DFT results

| crystal | space group | system | theory | calculated bandgap [eV] |
|---|---|---|---|---|
| C<sub>32</sub>H<sub>16</sub>O<sub>6</sub> | P2<sub>1</sub>/c | P = 1 GPa | r²SCAN+rVV10 | 0.84 |
| Bi1 Br6 Cs1 Sn1 | P-31c | - | HSE06 | 3.31 |
| P3 Rb1 Zn4 | R-3m | - | r2SCAN | 0.70 |
| CaRuC | P4/nmm | - | r2SCAN | 0.00 |